indium zinc oxide (amorphous, 2 In per 1 Zn), Zn atom (bonded to 4 O; to 5 O without the defect; 3.70 Å from the defect) at an O vacancy (charge 0; the missing O was bonded to 4 In; nearest metals In at 1.4 Å, In at 2.0 Å, In at 2.4 Å, In at 2.8 Å and Zn at 3.7 Å) by DFT-r2SCAN (remark: not checked against measurements; a learned potential made the glass; with the core hole its sign may differ) → initial-state Zn 1s core-level binding energy shift relative to the Zn average in the defect-free film 0.17 eV, initial-state Zn 1s core-level shift (CLS) from the same atom's binding energy in the pristine structure 0.17 eV